Relaxed structures from a DFT study of Mn on Ga's site next to interstitial Li in GaN (P63mc)

They can include metastable forms, forms that only their symmetry keeps from distorting, and reference structures, such as a clean host or a free molecule. Many lattices were held, and may come from another functional. Learned potentials proposed many of the starting structures, and made any amorphous part.

A supercell with the defect (77 Ga, 1 Li, 1 Mn and 78 N atoms, net moment 5 μB), relaxed in HSE06:
157
Lattice="11.1438 -2.7574 5.1846 -1.592 -8.2721 10.3692 6.3679 -5.5148 -10.3692" pbc="T T T"
N 7.954 -6.435 -8.412
Ga 6.365 -7.339 -7.757
N 6.367 -7.351 -5.81
N 9.553 -7.353 -5.823
N 12.734 -7.349 -5.821
N 4.784 -4.597 -5.832
Ga 6.367 -9.194 -5.184
Ga 9.556 -9.189 -5.177
Ga 4.774 -6.431 -5.185
Ga 7.963 -6.436 -5.179
Ga 11.143 -6.432 -5.182
N 3.257 -3.651 -3.255
N 6.369 -9.196 -3.235
N 9.556 -9.187 -3.225
N 12.737 -9.19 -3.233
N 15.917 -9.191 -3.228
N 4.773 -6.432 -3.233
N 7.962 -6.435 -3.227
N 11.143 -6.433 -3.228
N 6.384 -3.672 -3.239
Ga 4.78 -10.112 -2.592
Ga 7.963 -10.106 -2.59
Ga 11.147 -10.109 -2.593
Ga 14.325 -10.111 -2.592
Ga 6.364 -7.359 -2.604
Ga 9.553 -7.351 -2.577
Ga 12.736 -7.354 -2.595
Ga 15.92 -7.352 -2.6
Ga 4.811 -4.598 -2.593
Ga 7.967 -4.592 -2.6
N 6.351 -7.361 -0.662
N 7.953 -4.574 -0.658
N 6.37 -12.862 -0.637
N 4.779 -10.113 -0.638
N 7.96 -10.109 -0.641
N 11.152 -10.119 -0.639
N 14.329 -10.112 -0.635
N 3.193 -7.363 -0.637
N 12.747 -7.355 -0.641
N 9.546 -7.347 -0.621
N 4.769 -4.597 -0.64
N 11.145 -4.592 -0.642
N 3.176 -1.845 -0.641
Ga 11.146 -11.968 -0.025
Ga 14.328 -11.951 0
Ga 4.777 -11.949 -0.001
Ga 7.96 -11.942 0.003
Ga 3.192 -9.201 0.002
Ga 6.372 -9.189 -0.001
Ga 9.556 -9.199 0.013
Ga 12.737 -9.192 -0.003
Ga 4.781 -6.436 0.004
Ga 7.924 -6.412 -0.025
Ga 11.155 -6.431 0.014
Ga 14.344 -6.426 -0.026
Ga 3.171 -3.684 -0.008
Ga 6.362 -3.669 0.002
Ga 9.55 -3.685 0.005
Ga 1.594 -0.908 0.003
N 11.158 -12.026 1.931
N 9.579 -9.284 1.946
N 11.24 -6.413 1.946
N 7.769 -6.326 1.877
N 3.168 -3.679 1.946
N 9.537 -14.709 1.951
N 7.95 -11.959 1.956
N 4.775 -11.949 1.952
N 14.33 -11.949 1.956
N 3.182 -9.193 1.955
N 6.369 -9.189 1.954
N 12.73 -9.19 1.966
N 1.578 -6.437 1.974
N 4.726 -6.431 1.954
N 9.553 -3.688 1.959
N 6.337 -3.64 1.952
Ga 11.142 -10.222 2.513
Mn 9.413 -7.273 2.482
Ga 12.833 -7.3 2.513
Ga 6.364 -12.87 2.592
Ga 9.535 -12.882 2.587
Ga 12.756 -12.896 2.592
Ga 4.78 -10.11 2.589
Ga 7.972 -10.111 2.59
Ga 14.328 -10.112 2.593
Ga 3.17 -7.359 2.608
Ga 6.328 -7.34 2.584
Ga 1.593 -4.595 2.611
Ga 4.767 -4.593 2.586
Ga 7.926 -4.57 2.583
Ga 11.155 -4.609 2.593
Ga 3.175 -1.843 2.591
Ga 6.355 -1.825 2.594
Li 11.091 -8.243 3.746
N 14.325 -15.62 4.548
N 6.367 -12.874 4.546
N 9.554 -12.862 4.542
N 12.734 -12.861 4.545
N 1.59 -10.103 4.539
N 4.771 -10.111 4.543
N 11.141 -10.078 4.525
N 6.37 -7.353 4.545
N 12.706 -7.371 4.525
N 4.775 -4.594 4.543
N 7.961 -4.598 4.545
N 7.942 -10.121 4.552
N 3.184 -7.352 4.556
N 9.59 -7.375 4.625
N 1.596 -4.596 4.557
N 11.145 -4.576 4.556
Ga 12.732 -14.703 5.184
Ga 7.954 -11.956 5.184
Ga 4.78 -11.948 5.179
Ga 11.143 -11.937 5.176
Ga 3.183 -9.19 5.184
Ga 6.358 -9.189 5.182
Ga 12.783 -9.222 5.229
Ga 1.593 -6.433 5.194
Ga 4.782 -6.431 5.185
Ga 7.98 -6.445 5.177
Ga 6.369 -3.679 5.182
Ga 9.543 -3.669 5.184
Ga 9.489 -9.216 5.251
Ga 11.135 -6.37 5.253
N 12.734 -14.704 7.137
N 7.967 -11.95 7.135
N 11.144 -11.944 7.129
N 3.192 -9.183 7.136
N 6.369 -9.192 7.138
N 1.595 -6.428 7.143
N 4.779 -6.432 7.14
N 7.96 -6.432 7.142
N 9.541 -9.206 7.18
N 11.149 -6.423 7.182
Ga 9.554 -12.868 7.777
Ga 12.734 -12.866 7.771
Ga 1.602 -10.09 7.773
Ga 4.777 -10.107 7.775
Ga 7.945 -10.122 7.797
Ga 11.136 -10.119 7.797
Ga 6.372 -7.354 7.772
Ga 9.545 -7.353 7.783
Ga 0.003 -7.346 7.779
Ga 3.185 -7.347 7.773
N 4.77 -10.106 9.727
N 7.957 -10.116 9.743
N 11.145 -10.111 9.743
N 3.177 -7.357 9.726
N 6.375 -7.362 9.726
N 9.552 -7.356 9.736
Ga 11.141 -11.95 10.378
Ga 3.178 -9.195 10.367
Ga 6.366 -9.198 10.372
Ga 9.55 -9.193 10.374
N 11.153 -11.935 12.329
N 6.373 -9.208 12.325
N 9.551 -9.192 12.328
Ga 7.965 -10.124 12.961
